gamma-eucryptite (LiAlSiO4) in Pc
functional: r2SCAN
vibrational Helmholtz free energy at 50 K: 94 meV atom⁻¹
vibrational Helmholtz free energy at 100 K: 93 meV atom⁻¹
vibrational Helmholtz free energy at 200 K: 88 meV atom⁻¹
vibrational Helmholtz free energy at 298 K: 77 meV atom⁻¹
vibrational Helmholtz free energy at 600 K: 13 meV atom⁻¹
vibrational Helmholtz free energy at 1000 K: -124 meV atom⁻¹